DFT results

Ba3Cu6SiGe2 in C2/c; HSE06; calculated band gap 0.0 eV
PtCuAl6 in P4/mmm, at 12 GPa; r2SCAN; cell parameter a 3.843 Å; lattice parameter c 7.426 Å; theoretical density 6.369 g/cm³; mean nearest-neighbour distance 2.617 Å; shortest center-to-vertex distance in the Al coordination polyhedron 2.584 Å; longest Al–neighbour distance in the first coordination sphere 2.763 Å